First-principles data

rev-vdW-DF2 on r2SCAN+rVV10 geometries gives the reaction Si-N + HCl → Si-Cl + H-N of one molecule with one Si-N bond in Si4O5N2 in non-crystalline form (one representative bond, length 1.73 Å, reacting Si center with 2 O and 2 N neighbors, departing N with 3 Si at 107° and 129° relative to the bond) (remark: barely checked against measurements; a learned potential made the glass; probably about 0.2 eV too low, to judge by coupled cluster on molecules; the attacked bond doesn't fully break) a transition-state energy relative to the gas-phase molecule and pristine glass of 1.45 eV and an Ea (from the molecule's lowest state next to the bond) of 1.89 eV. PBEsol on HSE06 geometries gives Ge on Si's site next to Si on N's site in beta-Si3N4 (space group P63/m) (charge +2, spin 1/2, on the N site with 3 Si at a mean 1.74 Å, about Cs symmetry, nucleus: Si with 4 N at 1.73 to 1.74 Å, 4.81 Å from the atom with the most spin, mean of 2 alike) an atomic spin population (Voronoi partitioning) of 0.008 electrons. RPBE//r2SCAN+rVV10 predicts that the reaction Hf* + F* + CH4(g) → Hf(CH3)* + HF(g) at a top Hf atom (originally bonded to 6 F) on HfF4 (-111) surface (in-plane supercell area: 1.78 nm2) (remark: not checked against measurements) has a ΔE of ligand uptake of 2.39 eV. rev-vdW-DF2 predicts that SiH3 adsorbed on Si-terminated tetragonal MoSi2(112) precovered with 3.6 (Cp) per nm² (periodic surface cell of 1.65 square nanometres) (remark: the layer rearranges into a higher form than its reference, and a lower one may exist; the search may have missed a lower arrangement of the layer) has an adsorbate net charge from Bader charge analysis of -0.35 e, an adsorption-induced work function shift Δφ of -0.03 eV and a wavenumber of the stiffest harmonic adsorbate mode of 2184 cm⁻¹. detailed balance with unit sticking on r2SCAN+rVV10//rev-vdW-DF2 predicts that Al(C2H5)2Cp adsorbed on Al/Ru-terminated RuAl(110) (remark: the same calculation in rev-vdW-DF2 missed its lab check on binding energies; an adsorbate's ring lies on the surface, and has nearly left its metal; the slab's lower magnetic state isn't used) has a lg(k_des/s⁻¹) at T = 200 °C of -17.7, a lg(k_des/s⁻¹) at T = 300 °C of -10.9 and a lg(k_des/s⁻¹) at T = 400 °C of -6.2. optB88-vdW//rev-vdW-DF2 predicts that the reaction Ir(C2H4)2(acac)* → Ir(C2H4)(acac)* + C2H4* on Ir(211) precovered with 2.2 B per nm² (1.82 nm² cell, acac: acetylacetonate) (remark: the same calculation in rev-vdW-DF2 missed its lab check on clean surfaces' barriers; it may split as it lands; DFT didn't follow the whole path) has a transition-state energy relative to the adsorbed reactant of 0.19 eV. RPBE//rev-vdW-DF2 predicts that HCHO* → CH2* + O* on Ru(0001) at a precoverage of 1.3 COD per nm² (1.59 nm² cell, cod: 1,5-cyclooctadiene) (remark: any barrier to entering the layer is left out) has an ETS relative to the gas-phase reactant of 0.29 eV. HSE06 on r2SCAN geometries predicts that an O atom (bonded to 3 Ga; 3.28 Å from the defect) at an O vacancy holding one H (charge -1; as H on metal; the missing O was bonded to 3 Ga; nearest metals Ga at 1.8 Å, Ga at 1.8 Å, Ga at 2.6 Å, Ga at 3.4 Å and Ga at 3.5 Å) in amorphous ternary oxide containing indium and gallium in a mole ratio of 1 to 5 (remark: such values missed their lab check; a learned potential made the glass; metals trap two of the electrons, and in HSE06 such forms are almost never as stable as charge +1; includes a lasting rearrangement of the glass) has a ¹⁷O C_Q of 4.92 MHz. DD-r2SCAN gives boron at the magnesium position (BMg) in MgO (total spin moment of 1 μB in the 0 charge state and 0 μB in the -1 charge state) (remark: a lower electronic state was found; such values missed their lab check) a relaxation energy in charge state 0, from the equilibrium geometry of charge state -1 of 3.09 eV and a relaxation energy in charge state -1, from the equilibrium geometry of charge state 0 of 2.07 eV. optB88-vdW//rev-vdW-DF2 gives the decomposition of H2O* to OH* + H* on the (321) surface of molybdenum precovered with ethylbenzene at 1.2 molecules per square nanometer (1.67 nm² cell, PhEt: ethylbenzene) (remark: the same calculation in rev-vdW-DF2 missed its lab check on clean surfaces' barriers) a transition-state energy relative to the adsorbed reactant of 0.44 eV and an activation energy of the reverse reaction from the separately adsorbed products of 2.21 eV. r2SCAN on HSE06 geometries gives manganese at the titanium position (MnTi) in rutile TiO2 (charge +1, spin 2, about C1 symmetry, nucleus: Mn with 6 O at 1.86 to 1.96 Å, part of the defect and with the most spin) (remark: a lower, rearranged state exists) an atomic spin population (Voronoi partitioning) of 2.729 electrons. DFT-HSE06 gives a barium–tungsten defect pair (BaHf–WHf) in m-HfO2 (charge -2, spin 1, about C1 symmetry, nucleus: W with 7 O at 1.94 to 2.27 Å, part of the defect and with the most spin) (remark: transition-metal guests' couplings missed their lab check; much of the isotropic part may be the PAW potential's error; the PAW potential made test molecules' isotropic parts too large; the orbital term is left out, and may be large; the isotropic part lacks core polarization; in a test radical the isotropic part was over 25% off the all-electron value) a smallest-magnitude principal value of A(¹⁸³W) of -156 MHz, a ¹⁸³W A-tensor principal component with the second-largest absolute value of -174 MHz and a largest-magnitude principal value of the ¹⁸³W hyperfine tensor of -192 MHz.